A surface Ru atom (bonded to O and 9 Ru, and to 2 C of the adsorbate; 1.1 Å below the adsorbate-free surface's top heavy atom) beside intact adsorbed C2H2 on (2×2)-O_hcp/Ru(0001) at θ_O = 0.25 (θ = 0.99 nm⁻²) was studied in r²SCAN ΔSCF on r²SCAN+rVV10 geometries, where its Ru 3d5/2 core-level binding energy relative to EF (calibrated against one experimental peak) equals 280.30 eV, its Ru 3d5/2 CLS relative to the substrate component equals 0.31 eV, its initial-state term of ΔEB(Ru 3d5/2) relative to the substrate line equals 0.26 eV and its final-state relaxation term in BE(Ru 3d5/2) − BE(substrate Ru 3d5/2) equals 0.05 eV.